First-principles data

[GAM] SnNiSc (space group Pnma, No. 62), (100) surface, 13.2 Å thick (remark: doubtful: it includes the strain energy of another functional's geometry): specific surface energy = 1.58 J/m2
[DFT-PBEsol] Sr2Zn3 (space group Cmce), (110) surface, 7.4 Å film: specific surface energy = 0.68 J/m2
[r²SCAN+SOC] IrZr (space group Cmcm, No. 63), (001) surface, 8.6 Å thick (remark: doubtful: it includes the strain energy of another functional's geometry): specific surface energy = 2.18 J/m2
[r²SCAN+SOC] W5V4Nb (space group P4/mmm, No. 123), (110) surface, 4.4 Å thick (remark: doubtful: it includes the strain energy of another functional's geometry): specific surface energy = 3.10 J/m2
[PET-OMAD-S (machine-learned potential)] CuPt3 (space group P4/mmm, No. 123), (110) surface, 5.8 Å thick: specific surface energy = 2.11 J/m2
[PET-MAD-S 1.6 (machine-learned potential)] CsPo (space group P63/mmc, No. 194), (11-20) surface, 9.3 Å thick: specific surface energy = 0.24 J/m2
[MACE-MPA-0 (machine-learned potential)] La4N2O (space group R-3m, No. 166), (11-20) surface, 5.4 Å thick: specific surface energy = 0.75 J/m2
[MS-PBEl] Pt3Pd7 (space group C2/m), (100) surface, 20.6 Å film (remark: doubtful: it includes the strain energy of another functional's geometry): specific surface energy = 1.94 J/m2
[DFT-PBEsol] Ti5Sn (space group Cmmm), (100) surface, 4.0 Å film: specific surface energy = 1.77 J/m2
[hybrid DFT (HSE06)] Ru (space group R-3m, No. 166), (11-20) surface, 6.7 Å thick (remark: doubtful: it includes the strain energy of another functional's geometry): specific surface energy = 3.57 J/m2
[DFT (r2SCAN)] CaBaSi (space group Pnma, No. 62), (100) surface, 12.7 Å thick: specific surface energy = 0.92 J/m2
[hybrid DFT (HSE06)] AlZn (space group P4/nmm, No. 129), (100) surface, 4.2 Å thick (remark: doubtful: it includes the strain energy of another functional's geometry): specific surface energy = 1.01 J/m2
[DFT-PBEsol] MgAg3ZnGa (space group P21/m), (100) surface, 22.2 Å film: specific surface energy = 1.08 J/m2
[hybrid DFT (HSE06)] ordered Ti2In0.5Ga0.5 (space group C2/m, No. 12), (110) surface, 11.4 Å thick (remark: doubtful: it includes the strain energy of another functional's geometry): specific surface energy = 1.99 J/m2
[SevenNet-0+D3(BJ) (machine-learned potential)] NiAs-type BaO (space group P63/mmc), (10-10) surface, 9.7 Å film: specific surface energy = 0.70 J/m2
[PET-OMat-S (machine-learned potential)] Ga5RhZr3 (space group P-62m, No. 189), (10-10) surface, 5.7 Å thick: specific surface energy = 1.45 J/m2
[r²SCAN+D3(BJ)] Ag2ThBa2Se5 (space group C2/m, No. 12), (100) surface, 6.3 Å thick: specific surface energy = 0.70 J/m2
[DFT (r2SCAN)] NiFeZrSi2 (space group I-4m2, No. 119), (100) surface, 7.4 Å thick: specific surface energy = 2.67 J/m2
[MACE-MPA-0 (machine-learned potential)] Ti2Ta2Ru3Cu (space group R3m), (11-20) surface, 10.9 Å film: specific surface energy = 1.95 J/m2
[vdW-DF3-opt1] ordered SrS0.25Se0.75 (space group P2/c, No. 13), (010) surface, 8.7 Å thick (remark: doubtful: it includes the strain energy of another functional's geometry): specific surface energy = 0.86 J/m2
[DFT-PBEsol] SrCsBr3 (space group R3c, No. 161), (11-20) surface, 12.5 Å thick: specific surface energy = 0.20 J/m2
[HSE12s] AlRhRuSi (space group F-43m, No. 216), (110) surface, 10.4 Å thick (remark: doubtful: it includes the strain energy of another functional's geometry): specific surface energy = 1.80 J/m2
[DFT (r2SCAN)] Cu2Ni5Ti (space group I4/mmm, No. 139), (100) surface, 7.2 Å thick: specific surface energy = 2.36 J/m2
[MACE-MPA-0 (machine-learned potential)] Nb2CrRuN2 (space group P4mm), (110) surface, 6.4 Å film: specific surface energy = 1.70 J/m2
[MS-B86bl] InMg2N (space group P63/mmc, No. 194), (11-20) surface, 8.0 Å thick (remark: doubtful: it includes the strain energy of another functional's geometry): specific surface energy = 1.09 J/m2
[PET-OMat-S (machine-learned potential)] Ag3Sc2Mg2 (space group R-3m, No. 166), (0001) surface, 21.3 Å thick: specific surface energy = 0.68 J/m2
[hybrid DFT (HSE06)] Hf4RhCu (space group P4/mmm), (101) surface, 12.2 Å film (remark: doubtful: it includes the strain energy of another functional's geometry): specific surface energy = 2.27 J/m2
[SevenNet-0 (machine-learned potential)] PdRhLaSbAs (space group P4/nmm, No. 129), (100) surface, 17.9 Å thick: specific surface energy = 0.71 J/m2
[mBEEF] PbCdO3 (space group R-3, No. 148), (0001) surface, 10.0 Å thick (remark: doubtful: it includes the strain energy of another functional's geometry): specific surface energy = 0.58 J/m2
[DFT-PBEsol] zircon-type VHoO4, (110) surface, 10.0 Å thick: specific surface energy = 0.58 J/m2
[DFT-PBEsol] MnTiF6 (space group Fm-3m), (001) surface, 11.9 Å film: specific surface energy = 0.27 J/m2
[DFT-PBEsol] V3W (space group Fm-3m), (110) surface, 8.5 Å film: specific surface energy = 2.89 J/m2